Simulation summary

- C$_{28}$H$_{38}$Cl$_{2}$Cu$_{2}$N$_{2}$P$_{2}$PtS$_{2}$ [P$\bar{1}$, triclinic]: r²SCAN+rVV10 abs(C$_{Q}$) for Cu 33.0 MHz, maximum copper nuclear quadrupole resonance (NQR) frequency 18.8 MHz, V$_{zz}$(P) -5.62 ×10²¹ V/m², electric field gradient asymmetry η at the phosphorus nucleus 0.08, V$_{zz}$(S) -23.0 ×10²¹ V/m², electric field gradient asymmetry η at the sulfur nucleus 0.78